First-principles data

[r2SCAN+rVV10 with HSE06 band edges] silica(100) (I4̄2d)/cubic indium oxide (110) junction: valence offset (film less substrate) = -0.84 eV, conduction offset (film less substrate) = 4.39 eV